Computed values

## Mg0.938Sn0.062O (Fm-3m, #225), statistically disordered mixed crystal
DFT (r2SCAN) results
alloy mixing energy E_mix: 71.0 meV atom⁻¹
regular-solution coefficient of the mixing energy: 2.459 eV per shared site
crystal density: 3.90 g/cc
excess volume relative to Vegard's law: 1.7 %

## inverse spinel Zn2SnO4 (Imma, #74), (001) face, Sn2O4 termination above Zn, from the bulk band edges
hybrid DFT (HSE06) results
VBM depth below vacuum: 6.64 eV
experiment: Zn2SnO4 (Fd-3m): ionisation energy 7.94 eV

## BaSrMgSi2O7 (P21), Si vacancy, site 2a at 0.44 0.47 0.6
hybrid DFT (HSE06) results
(2+/+) level relative to the valence band maximum: 1.03 eV
(2+/+) level's depth below the conduction band minimum: 5.27 eV
(+/0) level relative to the valence band maximum: 2.00 eV
(+/0) level's depth below the conduction band minimum: 4.30 eV
(0/−) level relative to the valence band maximum: 2.94 eV
(0/−) level's depth below the conduction band minimum: 3.36 eV

## SrIrGe3 (I4mm), (101) surface, ending in Ge over Ge and Ir
DFT (r2SCAN) results
workfunction: 4.63 eV

## V2O5 (P1, #1)
hybrid DFT (HSE06) results
calculated single-layer band gap: 3.90 eV

## DyPd2Ga (Pnma, #62), (001) face, DyGa termination above 2 Pd
DFT (r2SCAN) results
isotropic surface stress f (tensile positive): 1.6 N/m

## Rb6InP3S14 (C2/c, #15), S monovacancy, Wyckoff position 8f (0.04, 0.48, 0.13)
r²SCAN+rVV10 with HSE06 band edges results
remark: From another starting structure this defect rearranged the whole cell, so a lower form exists, its energies are upper limits, and its levels may be wrong
emission FWHM at 300 K for hole capture in charge state -1: 0.53 eV

## Sr3Ga4O9 (P-1, #2), Sr-on-Ga antisite, Wyckoff site 2i, x = 0.25, y = 0.75, z = 0.44
hybrid DFT (HSE06) results
ZPL energy for electron capture by the 0 charge state: 2.71 eV
reorganization energy for electron capture by the q = 0 defect: 1.33 eV
average vibrational quantum for electron capture by a centre of charge 0: 46 meV
Huang–Rhys factor (lower bound) for electron capture in the 0 charge state: 28.9
classical barrier for electron capture by multiphonon emission at a center of charge 0: 0.36 eV
luminescence band maximum for radiative capture of an electron by the defect with charge 0: 1.38 eV